formula	system	method	remark	bond dissociation energy at 0 K [eV]
gas-phase dissociation Ta(NtBu)H3 → TaH3 + NtBu	-	r2SCAN-D4//ωB97X-D3(BJ)	not checked against measurements	6.49
gas-phase dissociation MgCl(SMe) → MgCl + SMe	-	B2GP-PLYP-D3(BJ)//ωB97X-D3(BJ)	not checked against measurements	3.11
the gas-phase dissociation VOF2 → VF2 + O	-	PBE0-D3(BJ)//ωB97X-D3(BJ)	not checked against measurements	5.54
gas-phase dissociation nBuNH2 → nBu + NH2	parent molecule: butylamine	B2GP-PLYP-D3(BJ)//ωB97X-D3(BJ)	not checked against measurements	3.51
unimolecular decomposition of SiF2Cl2(g) to SiF2Cl(g) and Cl(g)	-	CCSD(T)//ωB97X-D3(BJ)	not checked against measurements	4.94
gas-phase dissociation BMeF → BMe + F	-	CCSD(T)//ωB97X-D3(BJ)	not checked against measurements	5.85
dissociation of gaseous SiF(NH3) into SiF and NH3	-	CCSD(T)//ωB97X-D3(BJ)	not checked against measurements	0.72
the gas-phase dissociation InCl3(OH2) → InCl3 + H2O	-	B2GP-PLYP-D3(BJ)//ωB97X-D3(BJ)	not checked against measurements	0.80
gas-phase dissociation SiMe3(tBu) → SiMe2(tBu) + CH3	-	B2GP-PLYP-D3(BJ)//ωB97X-D3(BJ)	not checked against measurements	3.84
gas-phase dissociation GaMe(vinyl) → GaMe + C2H3	-	r2SCAN-D4//ωB97X-D3(BJ)	not checked against measurements	1.76
the gas-phase dissociation BMe3 → BMe2 + CH3	-	B2GP-PLYP-D3(BJ)//ωB97X-D3(BJ)	not checked against measurements	4.32
dissociation of gaseous SbCl3(OH2) into SbCl3 and H2O	-	r2SCAN-D4//ωB97X-D3(BJ)	not checked against measurements	0.32
dissociation of gaseous Si(SH)2 into Si(SH) and SH	-	B2GP-PLYP-D3(BJ)//ωB97X-D3(BJ)	not checked against measurements	3.51
unimolecular decomposition of RuOI2(g) to RuI2(g) and O(g)	-	ωB97M-V//ωB97X-D3(BJ)	not checked against measurements; unsure, as CCSD(T) disagrees; a ground state's spin is unsure	4.18
unimolecular decomposition of CuO2(g) to CuO(g) and O(g)	-	r2SCAN-D4//ωB97X-D3(BJ)	not checked against measurements; the double hybrid and the other functionals disagree; a ground state's spin is unsure	3.34
gas-phase dissociation Ge(O)Me → GeO + CH3	-	ωB97M-V//ωB97X-D3(BJ)	not checked against measurements	0.52